| compound | symmetry | case | theory | remark | result |
|---|---|---|---|---|---|
| Pd5Ni | P4/mmm, tetragonal | (110)-oriented surface, t_film = 3.8 Å | HISS | doubtful | density of states within about 0.2 eV of the Fermi level 0.192 states/eV per atom; spin polarisation near the Fermi level -24.37 % |
| Ta2CrC3 | P-3m1, trigonal | substitutional Hf on the Cr site, 1 of 8 replaced | DFT (r2SCAN) | doubtful: two programs disagree under PBEsol | substitution energy -2.11 eV |
| FeB-type HfSi | Pnma, orthorhombic | - | LAK | - | density of states within about 0.4 eV of the Fermi level 0.240 states/eV per atom |
| ordered PdGe0.5Si0.5 | P21, monoclinic | (100)-oriented surface, t_film = 14.8 Å | DFT-LDA | doubtful: it includes the strain energy of another functional's geometry | surface energy 0.95 J/m² |